Simulation summary

When the aqueous cleavage of the Si-Si bond of Si(OSiH3)2(SiH3)-SiH3 (a cluster model of silicon under its native oxide) by F⁻ (3 further explicit waters, etchant at 1 mol/L, associative path) is calculated with ωB97M-V/SMD//B3LYP-D4 (remark: this method missed its lab check; no saddle was found, so a constrained structure stands in for it; in ωB97M-V/SMD it lies below a neighboring minimum, so is no barrier from that side), the first transition-state free energy referenced to the reactants at infinite separation (silicon–fluorine bond formation, 25 °C) is 19.4 kJ mol⁻¹.